[r2SCAN ΔSCF on HSE06 geometries] a-Hf0.5Zr0.5O2/a-SiO2 stack, O atom (bonded to 2 Zr at 2.02 to 2.06 Å and 1 Hf at 2.20 Å; 2.0 Å from the defect's centre; 3.5 Å into the amorphous Hf0.5Zr0.5O2 from the interface) at an O vacancy (charge 0; 2.7 Å into the amorphous Hf0.5Zr0.5O2 from the interface) in a stack (remark: atoms' shifts narrowly missed their lab check; one small model of the interface): defect-induced shift in the O 1s binding energy of the same atom = 0.18 eV
[HSE06 ΔSCF on r2SCAN geometries] amorphous In-Ga-Zn oxide (In:Ga:Zn = 2:1:3), O atom (neighbours Ga at 1.89 Å (which has 4 O), Zn at 1.96 Å (4 O), Zn at 2.07 Å (4 O), In at 2.38 Å (3 O); 3.18 Å from the defect) at an O vacancy (charge 0; the missing O was bonded to 2 In and 2 Zn; nearest metals In at 1.6 Å, Zn at 1.8 Å, In at 2.3 Å, Zn at 2.5 Å and Zn at 3.4 Å) (remark: not checked against measurements; a learned potential made the glass): ΔBE(O 1s) relative to the O mean in the defect-free film = -0.04 eV